{"formula": "iridium", "sg": "Fm-3m", "case": "indium impurity atom on the (111) facet, vicinal (332) face without reconstruction, 12.5 Å terraces separated by close-packed B ledges (triangular microfacets), one In solute per 8.1 Å of ledge, incorporated in place of an edge Ir atom", "xc": "GGA-PBEsol", "vertical position with respect to the bulk-terminated step edge (positive upward) [Å]": 0.25, "signed horizontal distance from the ideal, unrelaxed step edge (downhill positive) [Å]": 0.05, "minimum In-Ir distance [Å]": 2.80}
{"formula": "cobalt", "sg": "Fm-3m", "case": "tin impurity atom on the (111) facet, surface: vicinal (332) (unreconstructed), step: B (close-packed, triangular microfacet), terrace width: 11.3 Å, coverage: 1 Sn/7.3 Å of step, configuration: step-attached adatom", "xc": "GGA-PBEsol", "vertical position with respect to the bulk-terminated step edge (positive upward) [Å]": 0.18, "signed horizontal distance from the ideal, unrelaxed step edge (downhill positive) [Å]": 2.24, "minimum Sn-Co distance [Å]": 2.61}
{"formula": "rhodium", "sg": "Fm-3m", "case": "copper impurity atom on the (111) facet, vicinal (332) face without reconstruction, 12.3 Å terraces separated by close-packed B ledges (triangular microfacets), one Cu solute per 8.0 Å of ledge, incorporated in place of an edge Rh atom", "xc": "GGA-PBEsol", "vertical position with respect to the bulk-terminated step edge (positive upward) [Å]": -0.11, "signed horizontal distance from the ideal, unrelaxed step edge (downhill positive) [Å]": -0.11, "minimum Cu-Rh distance [Å]": 2.56}